DFT results

formula  symmetry  theory  theoretical Vickers hardness (H<sub>v</sub>, empirical model) [GPa]  v<sub>L</sub> (polycrystal) [km s⁻¹]  speed of sound (shear waves, polycrystal) [km s⁻¹]  elastic Debye temperature θ<sub>D</sub> [K]
InGaAlBSb4  Pm  DFT (PBEsol)  4.492  4.191  2.344  258.3